Co2YCaSi4 (space group No. 38) was studied in r2SCAN, where its volume per atom equals 16.4 Å³/atom.
Within HSE06, Pr2MoO6 (space group I41/acd) (remark: 4f levels left out) is found to have a calculated band gap Eg of 3.89 eV.